Within DD-r²SCANH, AsSBr [P-1, No. 2] (under 6 GPa) is found to have a calculated band gap of 1.64 eV. In the lab, AsSBr (phase not stated) at ambient pressure shows a band gap of 2.5 eV (thermal gap from conductivity, conductivity versus temperature).

Hg5S2Se3 [R3m, No. 160] was studied in DFT-HSE06, where its calculated band gap equals 0.00 eV.

HfZrPtS6 [P3m1] (+0.75% biaxial strain in the (0001) plane) was studied in rVV10, where its calculated band gap equals 0.58 eV.

Within DFT-HSE06, CaYS2 [P4/mmm, No. 123] is found to have a calculated band gap of 0.00 eV.

YGe2TaO8 [I-4m2, No. 119] (using the ScGe2TaO8 cell parameters) was studied in DFT-r2SCAN, where its calculated band gap equals 4.28 eV.

ZrTa [P4/nmm, No. 129] was studied in HSE03, where its calculated band gap equals 0.00 eV.

Within PBEsol+DMFT, Mo2Al [Fmmm, No. 69] is found to have a calculated band gap of 0.00 eV.

K3NaCl4 [Cmmm, No. 65] was studied in DD-PBE0, where its calculated band gap equals 8.69 eV.

Within DFT-HSE06, TiCu4Al [Cmmm] is found to have a calculated band gap of 0.00 eV.

Within DFT-r2SCAN, TaPd2Al [P4/mmm, No. 123] (ε_biax = +2% in the (001) plane) is found to have a calculated band gap of 0.00 eV.

Ba2SrPbS4 [P2/m, No. 10] was studied in DFT-HSE06, where its calculated band gap equals 3.02 eV.

Within DFT-HSE06, SrCaTi2N4 [P4mm, No. 99] is found to have a calculated band gap of 1.90 eV.